r2SCAN+rVV10 run on free-standing Hf0.5Zr0.5O2 slab (parent phase: polar orthorhombic Pca21, orientation: (001), cation layers: 6), c-axis polar, Hf and Zr planes alternating, (1×2) cell, 2 OH⁻ adsorbed at the positive polar face and 2 H⁺ at the negative polar face, 2 In substituted for Hf and 1 O vacancy in each 53 Å² cell, dopants in the first cation layer of the negative polar face (remark: not checked against measurements; includes a lasting rearrangement of the host) finished: solution energy per In, taking up bixbyite In2O3 and giving off monoclinic HfO2 = -0.236 eV per In
r2SCAN on r2SCAN+rVV10 geometries run on free-standing ZrO2 slab (parent phase: polar orthorhombic Pca21, orientation: (001), cation layers: 6), polar axis [001], 1×2 slab with 2 OH⁻ added to the positively poled face and 2 H⁺ to the negatively poled face, 2 Zr replaced by In and 1 O removed per 53 Å² cell, In in the outermost cation layer of the positively poled face (remark: not checked against measurements; includes a lasting rearrangement of the host) finished: solution energy per In, taking up bixbyite In2O3 and giving off monoclinic ZrO2 = 0.075 eV per In